First-principles data

When the (100) surface of LaNiSiN (space group P4/nmm) (9.5 Å film) is calculated with r2SCAN+rVV10, the work function is 3.10 eV.
We ran HSE on a (100)-oriented Cu4Ag3 surface (space group I4/mmm, #139) (5.7 Å thick film) (remark: doubtful: the cells may differ in a second way, such as a distortion that only some of them made, so their differences needn't come from the stated change) and found that its work function is 4.19 eV.